Calculations on the gas-phase reaction Cu(hfac)(NMe3) → Cu(hfac) + NMe3 (hfac: hexafluoroacetylacetonato) with a collision-limit estimate on CCSD(T)//PBE0-D3(BJ) (remark: not checked against measurements) yield a log10 of an upper bound on the high-pressure rate constant in s⁻¹ (200 °C) of 0.2, a log10 of an upper bound on the high-pressure rate constant in s⁻¹ (300 °C) of 3.4 and a log10 of an upper bound on the high-pressure rate constant in s⁻¹ (400 °C) of 5.7.
Calculations on the gas-phase reaction CoCl(CO)4 → Co(CO)4 + Cl with a collision-limit estimate on PBE0-D3(BJ) (remark: not checked against measurements; a ground state's spin is unsure) yield a log10 of an upper bound on the high-pressure rate constant in s⁻¹ (200 °C) of -8.9, a log10 of an upper bound on the high-pressure rate constant in s⁻¹ (300 °C) of -4.3 and a log10 of an upper bound on the high-pressure rate constant in s⁻¹ (400 °C) of -1.1.
Calculations on the gas-phase reaction Sb(OH) → Sb + OH with a collision-limit estimate on ωB97M-V//PBE0-D3(BJ) (remark: not checked against measurements) yield a log10 of an upper bound on the high-pressure rate constant in s⁻¹ (200 °C) of -17.9, a log10 of an upper bound on the high-pressure rate constant in s⁻¹ (300 °C) of -12.1 and a log10 of an upper bound on the high-pressure rate constant in s⁻¹ (400 °C) of -8.0.
With a collision-limit estimate on ωB97M(2)//PBE0-D3(BJ), we obtain for the gas-phase reaction [NbBr5]2 → 2 NbBr5 (remark: not checked against measurements) a log10 of an upper bound on the high-pressure rate constant in s⁻¹ (200 °C) of 11.8.
Calculations on the gas-phase reaction [Al(SMe)3]2 → 2 Al(SMe)3 with a collision-limit estimate on PBE0-D3(BJ) (remark: not checked against measurements) yield a log10 of an upper bound on the high-pressure rate constant in s⁻¹ (200 °C) of -0.7, a log10 of an upper bound on the high-pressure rate constant in s⁻¹ (300 °C) of 2.8 and a log10 of an upper bound on the high-pressure rate constant in s⁻¹ (400 °C) of 5.2.
Calculations on the gas-phase reaction SiMe3(iPr-amd) → SiMe3 + iPr-amd (iPr-amd: N,N'-diisopropylacetamidinato) with a collision-limit estimate on PBE0-D3(BJ) (remark: not checked against measurements) yield a log10 of an upper bound on the high-pressure rate constant in s⁻¹ (200 °C) of -19.3, a log10 of an upper bound on the high-pressure rate constant in s⁻¹ (300 °C) of -12.3 and a log10 of an upper bound on the high-pressure rate constant in s⁻¹ (400 °C) of -7.4.
With a collision-limit estimate on CCSD(T)//PBE0-D3(BJ), we obtain for the gas-phase reaction As(SiH3)3 → As(SiH3)2 + SiH3 (remark: not checked against measurements) a log10 of an upper bound on the high-pressure rate constant in s⁻¹ (200 °C) of -12.4, a log10 of an upper bound on the high-pressure rate constant in s⁻¹ (300 °C) of -7.0 and a log10 of an upper bound on the high-pressure rate constant in s⁻¹ (400 °C) of -3.2.
Calculations on the gas-phase reaction NbF4(hmds) → NbF4 + hmds (hmds: bis(trimethylsilyl)amido) with a collision-limit estimate on PBE0-D3(BJ) (remark: not checked against measurements) yield a log10 of an upper bound on the high-pressure rate constant in s⁻¹ (200 °C) of -19.2, a log10 of an upper bound on the high-pressure rate constant in s⁻¹ (300 °C) of -12.1 and a log10 of an upper bound on the high-pressure rate constant in s⁻¹ (400 °C) of -7.2.
With a collision-limit estimate on ωB97M-V//PBE0-D3(BJ), we obtain for the gas-phase reaction RuCpEt(CO)2 → RuEt(CO)2 + Cp (remark: not checked against measurements; unsure, as CCSD(T) disagrees) a log10 of an upper bound on the high-pressure rate constant in s⁻¹ (200 °C) of -20.1, a log10 of an upper bound on the high-pressure rate constant in s⁻¹ (300 °C) of -13.0 and a log10 of an upper bound on the high-pressure rate constant in s⁻¹ (400 °C) of -8.0.
With a collision-limit estimate on r2SCAN-D4//PBE0-D3(BJ), we obtain for the gas-phase reaction Ti(vinyl)4 → Ti(vinyl)3 + vinyl (remark: not checked against measurements) a log10 of an upper bound on the high-pressure rate constant in s⁻¹ (200 °C) of -9.0, a log10 of an upper bound on the high-pressure rate constant in s⁻¹ (300 °C) of -4.2 and a log10 of an upper bound on the high-pressure rate constant in s⁻¹ (400 °C) of -0.8.
Calculations on the gas-phase reaction WF5Br → WF5 + Br with a collision-limit estimate on CCSD(T)//PBE0-D3(BJ) (remark: not checked against measurements) yield a log10 of an upper bound on the high-pressure rate constant in s⁻¹ (200 °C) of -9.4, a log10 of an upper bound on the high-pressure rate constant in s⁻¹ (300 °C) of -4.7 and a log10 of an upper bound on the high-pressure rate constant in s⁻¹ (400 °C) of -1.4.
Calculations on the gas-phase reaction MnBr2 → MnBr + Br with a collision-limit estimate on ωB97M-V//PBE0-D3(BJ) (remark: not checked against measurements) yield a log10 of an upper bound on the high-pressure rate constant in s⁻¹ (200 °C) of -25.4, a log10 of an upper bound on the high-pressure rate constant in s⁻¹ (300 °C) of -18.1 and a log10 of an upper bound on the high-pressure rate constant in s⁻¹ (400 °C) of -12.9.